DFT results

cyclo[CH(O)CH₂CH₂CHCHCH₂CH₂CH]* → cod* + O* on Cu(111) (cod: 1,5-cyclooctadiene) was studied in RPBE//rev-vdW-DF2 (remark: not checked against measurements), where its reaction energy (each species adsorbed separately) equals -0.04 eV. Within r²SCAN+rVV10, the reaction Si(OH)(OtBu)3 → Si(OH)(OtBu)2* + OtBu* (Si(OH)(OtBu)3 = tris(tert-butoxy)(hydroxy)silane) on clean (0001) surface of ruthenium (1.01 nm² cell) (remark: not checked against measurements) is found to have a reaction energy (from the separated reactants to the adsorbed products, with the surface annealed) of -2.63 eV. the decomposition of chemisorbed or physisorbed C₂H₂ to surface-bound CHC and H on Al/Sc-terminated Al₃Sc(111) was studied in r²SCAN+rVV10//rev-vdW-DF2 (remark: not checked against measurements), where its reaction energy (each species adsorbed separately) equals 0.25 eV. Within optB88-vdW//rev-vdW-DF2, *SiF₂(CH₃)₂ → *SiF(CH₃)₂ + *F over Mo(110) (remark: not checked against measurements) is found to have a reaction energy (each species adsorbed separately) of -0.46 eV. Within r²SCAN+rVV10//rev-vdW-DF2, cleavage of hydrogen from surface-bound CoH(PF₃), with Co(PF₃) and H both staying adsorbed, on CoSi₂(111) terminated by silicon (remark: this method puts whole depositions too far uphill) is found to have a reaction energy (each species adsorbed separately) of -0.23 eV. Within optB88-vdW//r²SCAN+rVV10, the reaction [CHO2]* + Ru(EtCp)2 → EtCp* + [CHO2]Ru(EtCp) (Ru(EtCp)2 = bis(ethylcyclopentadienyl)ruthenium) at a full inhibitor layer of HCOOH (bound by HCOOH + OH* → CHO2* + H2O; 1.4 per nm²) on methylated a-SiO₂ (SiOCH model) with 2.8 Si-CH₃ and 1.4 OH per nm² (1.45 nm² cell) (remark: not checked against measurements; one patch of a glass that a learned potential made; the slab may have a lower form) is found to have a reaction energy (from the separated reactants to the adsorbed products) of 1.35 eV and a reaction energy (from the separated reactants to the separated products) of 2.39 eV. splitting of Ti(NH₃)I₃* into TiI₃* + NH₃* on the mixed nitrogen/titanium-terminated TiN(100) surface was studied in r²SCAN+rVV10//rev-vdW-DF2 (remark: this method puts whole depositions too far uphill), where its reaction energy (each species adsorbed separately) equals 0.30 eV. the elementary step cyclo[C(C)CHCHCHCH]* → cyclo[C(C)CCHCHCH]* + H* on the Ir(111) surface was studied in RPBE//rev-vdW-DF2 (remark: not checked against measurements), where its reaction energy (each species adsorbed separately) equals 0.17 eV.